First-principles data

r2SCAN run on orthorhombic HfZr₂Rh₂CuAl₃ [Amm2] finished: Fermi-level density of states = 0.28 per eV per atom
r2SCAN run on fcc La [Fm-3m] finished: Fermi-level density of states = 1.97 per eV per atom
r2SCAN run on Y6PtAg5 [Cmmm] finished: Fermi-level density of states = 0.57 per eV per atom
r2SCAN run on epsilon-Au₃In finished: Fermi-level density of states = 0.31 per eV per atom
r2SCAN run on YGa3 [R-3m] finished: Fermi-level density of states = 0.27 per eV per atom
r2SCAN run on orthorhombic La₂Mg₄NiAu [Amm2] finished: Fermi-level density of states = 0.49 per eV per atom
r2SCAN run on orthorhombic Sc₂Pd₅Zn [Pbam] finished: Fermi-level density of states = 0.16 per eV per atom
r2SCAN run on hexagonal Ti₆PdGe₂ [P-62m] finished: Fermi-level density of states = 0.55 per eV per atom
r2SCAN run on orthorhombic SrBi₂F₁₁ [Ibam] finished: Fermi-level density of states = 0.23 per eV per atom
r2SCAN+rVV10 run on orthorhombic USe₂Br [Cmcm] finished: Fermi-level density of states = 0.36 per eV per atom
r2SCAN+rVV10 run on In15Bi4Sb [P4/mmm] finished: Fermi-level density of states = 0.47 per eV per atom
r2SCAN run on Sr2Al3Si [Pmm2] finished: Fermi-level density of states = 0.31 per eV per atom